HSE06 (relaxed in HSE06) predicts that oxygen vacancy in amorphous gallium–zinc oxide (Ga:Zn atomic ratio 1:5) (sample #3 (150 atoms), Fermi level at the CBM, relative to ½O2) (remark: a learned potential made the glass; not checked against measurements) has a formation energy of the energetically most favourable site, charge +2 of 2.98 eV and a formation energy of the energetically most favourable site, charge 0 of 2.46 eV.
transition-state theory on optB88-vdW//r2SCAN+rVV10 gives MoCl5 adsorbed on a full inhibitor layer of aniline (bound by aniline → C6H6N* + ½ H2; 2.6 per nm²), less one molecule per cell, on bare molybdenum(110) (supercell area of 1.54 nm²) (remark: not checked against measurements; with estimated vibrations) an Arrhenius desorption activation energy of the intact molecule at 400 °C of 5.71 eV, a common logarithm of k_des in s⁻¹ for the molecularly adsorbed species leaving intact at 250 °C of -37.0, a common logarithm of k_des in s⁻¹ for the molecularly adsorbed species leaving intact at 400 °C of -24.7 and a common logarithm of k_des in s⁻¹ for the molecularly adsorbed species leaving intact at 550 °C of -16.9.
r2SCAN+rVV10 gives a surface Ru atom (bonded to O and 9 Ru, and to I of the adsorbate; 1.1 Å below the adsorbate-free surface's top heavy atom; one of 3 alike) beside reacted HI (split into I (on Ru) and H (on Ru)) on Ru(0001), with a quarter layer of O in hcp hollows (2×2) (coverage 0.99 per nm²) (remark: other products may be lower) a d(Ru–O) of 2.02 Å, a shortest Ru–Ru bond length of 2.59 Å, a Ru-Ru bond length (max) of 2.82 Å and a length of the Ru-I bond to the adsorbed species of 2.74 Å.
PBEsol predicts that the band of the bend of OH bonded to two Al (the 2nd highest in wavenumber of 6 such; one mode per cell) on amorphous Al2O3 with 7.2 OH/nm² (simulation cell of 1.1 nm²) (remark: not checked against measurements; one small patch, and a learned potential made the glass) has an infrared intensity per cell for polarization perpendicular to the surface of 11 km/mol.
rev-vdW-DF2 predicts that an adlayer of atomic Si on Si-terminated hexagonal MoSi2(10-11) (1.07 nm² cell) (remark: not checked against measurements) has an adlayer formation energy per adsorbate at 15.0/nm², with gaseous SiH4 and H2 as reference states of -0.09 eV.
rev-vdW-DF2//r2SCAN+rVV10 gives the reaction O-H* + Hf(NEtMe)4 → O-Hf(NEtMe)3* + HNEtMe (first ligand exchange) on α-cristobalite SiO2(101) with 4.9 single silanols per nm² (1.63 nm² cell) (remark: r2SCAN+rVV10 missed its lab check on barriers; a barrierless path may exist; a lower path may exist; other bonds change too) a reverse activation barrier measured from the adsorbed final state of 1.62 eV and a ΔE‡_overall, largest rise from any state to a subsequent one, desorption step included of 0.35 eV.
r2SCAN predicts that an O atom (bonded to 2 In and 1 Ga; 2.82 Å from the defect) at an O vacancy (charge 0; the missing O was bonded to 1 In and 2 Ga; nearest metals Ga at 1.4 Å, Ga at 1.7 Å, In at 2.3 Å, Ga at 3.5 Å and Zn at 3.6 Å) in amorphous indium gallium zinc oxide with an atomic ratio of In:Ga:Zn = 2:3:1 (remark: not checked against measurements; a learned potential made the glass; with the core hole its sign may differ) has an initial-state O 1s binding energy relative to the average for oxygen in the defect-free film of 0.25 eV and a ΔEB(O 1s, initial state) with respect to the same site in the defect-free cell of 0.28 eV.
PBEsol gives the 16-formula-unit anatase TiO2 cell containing 2 Sc_Ti and 1 oxygen vacancy (V_O) (configuration: lowest-energy found, stress: none, space group: Pm) (remark: not checked against measurements) a lowest zone-center optical phonon frequency of the 47-atom cell without LO-TO splitting of 59 cm⁻¹ and a highest Γ-point optical phonon frequency (47-atom cell, without LO-TO splitting) of 887 cm⁻¹.
transition-state theory on rev-vdW-DF2//r2SCAN+rVV10 gives the etch step (*Si)SiF3 → *SiF + SiF2(g) (SiF2 leaving; once the site has reacted with 2 F2; Ge in place of one of the site's Si neighbours) on Si(100)-(2×1), with one F on each dimer atom (1.18 nm² cell) (remark: r2SCAN+rVV10 missed its lab check on barriers; the products lie above the transition state) a decimal logarithm of the rate constant for surmounting the barrier (s⁻¹) at T = 25 °C of -20.7, a decimal logarithm of the rate constant for surmounting the barrier (s⁻¹) at T = 250 °C of -6.2 and a decimal logarithm of the rate constant for surmounting the barrier (s⁻¹) at T = 600 °C of 1.6.
scalar-relativistic CCSD(T) predicts that an isolated pair of neutral Mg and Ir atoms (lowest electronic state found, classical scattering by the repulsive part of the potential, by centre-of-mass energy) (remark: not checked against measurements; less sure, as one determinant describes the pair poorly) has a diffusion cross section at 100 eV of 3.78 Å².
HSE06 ΔSCF predicts that an Al atom (bonded to 1 H at 1.71 Å and 5 O at 1.82 to 1.92 Å; bonded to the added H; 0.1 Å into the amorphous Al2O3 from the interface) at interstitial H (charge -1; 0.3 Å into the amorphous ZrO2 from the interface) in a stack of amorphous ZrO2 on amorphous Al2O3 (remark: atoms' shifts narrowly missed their lab check; one small model of the interface; the frozen core made Al's shifts 12% off in test molecules) has a change in the same atom's Al 2p binding energy on introducing the defect of -0.64 eV.
HSE06+rVV10 on r2SCAN+rVV10 geometries gives one Mo atom on a free-standing graphene membrane from which one C atom has been removed (remark: not checked against measurements; leaving the opening costs more) a ΔE‡ for passage through the sheet, relative to the landing site of 4.55 eV.